{"compound": "β-Si3N4", "space_group": "P63/m, hexagonal", "system": "Pt at the Si position (PtSi), charge -3, spin 1/2, about C1 symmetry, nucleus: N with 3 Si at 1.72 to 1.77 Å, 4.77 Å from the atom with the most spin", "method": "DD-PBE0 on HSE06 geometries", "isotropic ¹⁴N hyperfine coupling a [MHz]": 4.86, "axial ¹⁴N hyperfine coupling b (A∥ = a + 2b) [MHz]": 0.64, "quadrupole coupling eQVzz/h of ¹⁴N [MHz]": -2.37, "net spin on the atom (in its Voronoi cell) [electrons]": 0.013}
{"compound": "wurtzite GaN", "space_group": "P63mc, hexagonal", "system": "F interstitial defect (F_i), charge 0, spin 1/2, about Cs symmetry, nucleus: N with 4 Ga at 1.93 to 1.97 Å, 2.72 Å from the atom with the most spin", "method": "HSE06", "remark": "this charge is never the stable one", "isotropic ¹⁴N hyperfine coupling a [MHz]": 14.7, "axial ¹⁴N hyperfine coupling b (A∥ = a + 2b) [MHz]": 4.30, "quadrupole coupling eQVzz/h of ¹⁴N [MHz]": 0.26, "field-gradient asymmetry η": 0.28, "net spin on the atom (in its Voronoi cell) [electrons]": 0.078, "net s spin on the atom (in its PAW sphere) [electrons]": 0.006}
{"compound": "Si2N2O", "space_group": "Cmc21", "system": "B on Si's site next to interstitial H, charge -1, spin 1/2, about C1 symmetry, nucleus: N with 3 Si at 1.71 to 1.74 Å, 2.59 Å from the atom with the most spin", "method": "PBEsol on HSE06 geometries", "remark": "this charge is never the stable one", "isotropic ¹⁴N hyperfine coupling a [MHz]": 4.76, "axial ¹⁴N hyperfine coupling b (A∥ = a + 2b) [MHz]": 1.79, "quadrupole coupling eQVzz/h of ¹⁴N [MHz]": -2.09, "net spin on the atom (in its Voronoi cell) [electrons]": 0.031}
{"compound": "w-AlN", "system": "Al on the N site (AlN), charge -1, spin 1/2, about Cs symmetry, nucleus: N with 4 Al at 1.85 to 1.93 Å, 3.33 Å from the atom with the most spin, mean of 2 alike", "method": "DD-PBE0 on HSE06 geometries", "isotropic ¹⁴N hyperfine coupling a [MHz]": 3.48, "axial ¹⁴N hyperfine coupling b (A∥ = a + 2b) [MHz]": 0.85, "net spin on the atom (in its Voronoi cell) [electrons]": 0.014}
{"compound": "BN", "space_group": "F-43m", "system": "interstitial H, charge 0, spin 1/2, about C3v symmetry, nucleus: N with 1 H at 1.05 Å and 3 B at 1.52 Å, 2.36 Å from the atom with the most spin", "method": "r2SCAN on HSE06 geometries", "remark": "in a test radical the isotropic part was over 25% off the all-electron value", "isotropic ¹⁴N hyperfine coupling a [MHz]": 59.4, "axial ¹⁴N hyperfine coupling b (A∥ = a + 2b) [MHz]": 10.5}